formula, symmetry, case, functional, remark, result
AlAu₂Cd, P4/mmm, -, PBEsol, -, formation energy from the elements -0.22 eV per atom
CoMnNi₄, Pmm2, -, vdW-DF2, -, calculated band gap 0.00 eV
Ag₄Mg₃Zr, P4/mmm, -, HSE06, -, formation energy from the elements -0.13 eV per atom
Au₄La₃LuO₄, I4mm, -, r²SCAN, doubtful: the gap is so narrow that the bands may be inverted, electron band mass 0.11 m₀
Pt₃Se₈, R-3, -, r2SCAN+D3(BJ)-ATM, -, mean atomic volume 20.7 Å3/atom
As₄Ca₂HfZr, P2/m, -, r²SCAN, -, formation energy from the elements -1.39 eV per atom
BMg₃N₃, P4/mmm, uniaxial strain ε = -1.2% along [110], r²SCAN, -, lowest zone-center optical phonon frequency (negative if imaginary) 149.5 cm^-1; mean κ_lat (T = 300 K) 17.60 W m-1 K-1; lattice thermal conductivity perpendicular to the c axis at 300 K 19.94 W m-1 K-1; κph ∥ c at 300 K 12.93 W m-1 K-1; direction-averaged lattice contribution to the thermal conductivity at 300 K with every element isotopically pure 18.11 W m-1 K-1
CoFe₃Mn₂, P4/mmm, under 2.5 GPa pressure, PBEsol, doubtful; without LO-TO splitting, ω_max(Γ) 284 cm^-1
Cu₂SrZr, P4/mmm, -, HSE06, -, lowest zone-center optical phonon frequency (negative if imaginary) 69.08 cm^-1
Cu₂InLaO₄, P-3m1, -3% (0001) biaxial strain, r²SCAN, -, lowest zone-center optical phonon frequency (negative if imaginary) 31.30 cm^-1
MoN₄Ta₂W, P3m1, -, WC, -, density of states N(E) averaged over approximately EF ± 0.2 eV 0.318 states/eV per atom
Nb3Ta2Mo4, P-3m1, -, PBEsol, -, stiffness matrix element C44 103.6 GPa; Poisson's ratio (Voigt–Reuss–Hill average) 0.344; polycrystalline P-wave velocity 5.434 km/s; vt (polycrystal) 2.647 km/s; θD^el 348.4 K